NiAs2O4 (space group P4_2/mbc) by HSE06 => highest Ni on-site moment magnitude within atom-centered spheres 1.71 Bohr magnetons
SrLaON (space group R3m) by r²SCAN => energy separation between the two highest valence bands 0.00 eV
Rb2ReOCl5 (space group I4mm) by r2SCAN+rVV10 => theoretical smallest direct gap 0.90 eV, theoretical E_gap with SO coupling 0.86 eV
LaY5S6 (space group C2/m) by r²SCAN => CIE 1976 lightness 85, colour parameter a* 1, b* coordinate in CIELAB colour space 29, C* (CIELAB color) 29